Formula, Symmetry, Theory, Formation energy [eV/atom]
Cu2La, P6/mmm, PBE, -0.22